Calculated properties

Calculations on the wet-etch reaction in which aqueous F⁻ breaks the Si-Si bond of silicon modeled as a Si(SiH3)(OH)2-SiH3 cluster (2 extra explicit H2O, [etchant] = 1 M, associative pathway) with DLPNO-CCSD(T)/CBS//B3LYP-D4 plus ωB97M-V/SMD solvation (remark: this method missed its lab check; the change with temperature is unreliable) yield a log10 of the Eyring rate per bond in s⁻¹ (80 °C, 1 mol/L of etchant) of 6.1. With PBE0-D3(BJ)/SMD//B3LYP-D4, we obtain for the aqueous cleavage of the Si-O bond of Si(OH)F2-OSiH3 (a cluster model of SiO2) by H3PO4 (6 further explicit waters, etchant at 1 mol/L, associative path) (remark: this method missed its lab check; the change with temperature is unreliable) a log10 of the Eyring rate per bond in s⁻¹ (80 °C, 1 mol/L of etchant) of 3.4 and a log10 of the Eyring rate per bond in s⁻¹ (160 °C, 1 mol/L of etchant) of 3.1. Calculations on the aqueous oxidation of the Ge-H bond of GeH2(SiH3)-H (a cluster model of SiGe) by H2O2 with F⁻ (3 further explicit waters, etchant at 1 mol/L, its parts already together, one-step oxidation) with ωB97M-V/C-PCM//B3LYP-D4 (remark: this method missed its lab check; the change with temperature is unreliable; B3LYP-D4 and ωB97M-V disagree, so the saddle may be misplaced; probably too high, as this functional overestimates saddles with a long O-O bond; ωB97M-V's barriers for Ge and SiGe are far above those from measured etch rates) yield a log10 of the Eyring rate per bond in s⁻¹ (80 °C, 1 mol/L of preassociated etchant) of -13.6. With r²SCAN-D4/SMD//B3LYP-D4, we obtain for the aqueous-phase reaction of OH⁻ with Si(SiH3)F2-SiH3 (Si cluster model) that breaks the Si-Si bond (6 extra explicit H2O, [etchant] = 1 M, associative pathway) (remark: this method missed its lab check; the change with temperature is unreliable; the vibrations don't confirm a saddle) a log10 of the Eyring rate per bond in s⁻¹ (80 °C, 1 mol/L of etchant) of 7.0. Calculations on the cleavage of the Si-O bond of SiH2(SiH3)-OH, a cluster model of silicon, by H₂O in aqueous solution (associative pathway in pure water, 3 extra explicit H2O) with PBE0-D3(BJ)/SMD//B3LYP-D4 (remark: this method missed its lab check; the change with temperature is unreliable) yield a log10 of the Eyring rate per bond in s⁻¹ (80 °C, in pure water) of -1.6 and a log10 of the Eyring rate per bond in s⁻¹ (160 °C, in pure water) of -0.5. With r²SCAN-D4/SMD//B3LYP-D4, we obtain for the aqueous cleavage of the Si-O bond of Si(OH)2-O in the ring Si(OH)2O(SiH2O)4 (a cluster model of SiO2) by HF with HCl (reactants plus 3 explicit H2O, preformed etchant complex conc. 1 M, associative mechanism) (remark: this method missed its lab check; the change with temperature is unreliable) a log10 of the Eyring rate per bond in s⁻¹ (80 °C, 1 mol/L of preassociated etchant) of 3.1. Calculations on the Si–N bond-breaking reaction between HF and SiF3-NHSiH3 (silicon nitride in the cluster approximation) under aqueous conditions (no extra explicit waters, [etchant] = 1 mol/L, by an associative mechanism) with LC-ωPBE-D3(BJ)/SMD//B3LYP-D4 (remark: this method missed its lab check; the change with temperature is unreliable; ωB97M-V's Si-N barriers are far below those from measured etch rates) yield a log10 of the Eyring rate per bond in s⁻¹ (80 °C, 1 mol/L of etchant) of 0.0. With PBE0-D3(BJ)/SMD//B3LYP-D4, we obtain for silicon nitride Si-N scission by HF2⁻ with NH4⁺ (aqueous, cluster model Si(NHSiH3)(NH2)2-NH2) (reactants plus 3 explicit H2O, preformed etchant complex conc. 1 M, associative mechanism) (remark: this method missed its lab check; the change with temperature is unreliable; ωB97M-V's Si-N barriers are far below those from measured etch rates) a log10 of the Eyring rate per bond in s⁻¹ (80 °C, 1 mol/L of preassociated etchant) of 7.7. With r²SCAN-D4/SMD//B3LYP-D4, we obtain for Zr-O bond breaking by H2O in the water-solvated Zr(OH)3-OZr(OH)3 cluster model of ZrO2 (+6 explicit H2O, pure H2O, hydrolysis) (remark: this method missed its lab check; the change with temperature is unreliable; the metal has fewer neighbors than in many solids, so may react far more easily than its film; the metal may hold too few waters; ωB97M-V's barriers on metals are below measured ones; forms with a further bridge, which can be much lower, were left out) a log10 of the Eyring rate per bond in s⁻¹ (80 °C, in pure water) of 7.1 and a log10 of the Eyring rate per bond in s⁻¹ (160 °C, in pure water) of 8.0. Calculations on In silicate In-O scission by HF with H3O⁺ (aqueous, cluster model In(OH)2(H2O)-OSi(OH)3) (with 3 extra waters treated explicitly, 1 mol L⁻¹ preassembled etchant, metal first coordinates the incoming group) with r²SCAN-D4/SMD//B3LYP-D4 (remark: this method missed its lab check; the change with temperature is unreliable; the metal has fewer neighbors than in many solids, so may react far more easily than its film; the metal may hold too few waters; ωB97M-V's barriers on metals are below measured ones; forms with a further bridge, which can be much lower, were left out) yield a log10 of the Eyring rate per bond in s⁻¹ (80 °C, 1 mol/L of preassociated etchant) of 6.8. Calculations on the aqueous Ga(OH)2(H2O)-PH2 + H3PO4 reaction (Ga–P cleavage, GaP cluster model) (explicit solvation by 3 further H2O, 1 mol dm⁻³ etchant, mechanism in which the metal first coordinates the new ligand) with LC-ωPBE-D3(BJ)/SMD//B3LYP-D4 (remark: this method missed its lab check; the metal has fewer neighbors than in many solids, so may react far more easily than its film; the metal may hold too few waters; ωB97M-V's barriers on metals are below measured ones) yield a log10 of the Eyring rate per bond in s⁻¹ (25 °C, 1 mol/L of etchant) of 2.9. Calculations on HF-assisted Ge–F bond hydrolysis in aqueous [GeF4-F]⁻ (3 extra explicit H2O, [etchant] = 1 M, associative pathway) with r²SCAN-D4/SMD//B3LYP-D4 (remark: this method missed its lab check; the change with temperature is unreliable) yield a log10 of the Eyring rate per bond in s⁻¹ (80 °C, 1 mol/L of etchant) of 2.5. With LC-ωPBE-D3(BJ)/SMD//B3LYP-D4, we obtain for rupture of the Si–O linkage of SiH(CH3)2–OSiH3 by aqueous HF accompanied by H3O⁺, as a cluster model of a silylated oxide or low-k film (direct mechanism with no adduct intermediate, 3 additional explicit waters, preformed etchant complex at 1 mol/L) (remark: this method missed its lab check; the change with temperature is unreliable) a log10 of the Eyring rate per bond in s⁻¹ (80 °C, 1 mol/L of preassociated etchant) of 0.9. With DLPNO-CCSD(T)/CBS//B3LYP-D4 plus ωB97M-V/SMD solvation, we obtain for the In(OH)2(H2O)-AsH2 + H2O2 reaction in water (In–As bond oxidation, cluster model of InAs) (multistep oxidation pathway, [etchant] = 1 M, without additional explicit water) (remark: this method missed its lab check; the change with temperature is unreliable; B3LYP-D4 and ωB97M-V disagree, so the saddle may be misplaced; the metal has fewer neighbors than in many solids, so may react far more easily than its film; the metal may hold too few waters; ωB97M-V's barriers on metals are below measured ones) a log10 of the Eyring rate per bond in s⁻¹ (80 °C, 1 mol/L of etchant) of -3.2. With ωB97M-V/C-PCM//B3LYP-D4, we obtain for the Si(OH)F2-GeH3 + H2O2 reaction in water (Si–Ge bond oxidation, cluster model of SiGe) (3 extra explicit H2O, [etchant] = 1 M, multistep oxidation pathway) (remark: this method missed its lab check; the change with temperature is unreliable; ωB97M-V's barriers for Ge and SiGe are far above those from measured etch rates) a log10 of the Eyring rate per bond in s⁻¹ (80 °C, 1 mol/L of etchant) of 0.0. Calculations on oxidation of the Ge-Ge bond of cluster-model germanium, Ge(OH)3-GeH3, by H2O2 with added F⁻ in water (3 additional explicit water molecules, 1 M preassociated etchant, stepwise oxidation) with LC-ωPBE-D3(BJ)/SMD//B3LYP-D4 (remark: this method missed its lab check; the change with temperature is unreliable; ωB97M-V's barriers for Ge and SiGe are far above those from measured etch rates) yield a log10 of the Eyring rate per bond in s⁻¹ (80 °C, 1 mol/L of preassociated etchant) of -10.0.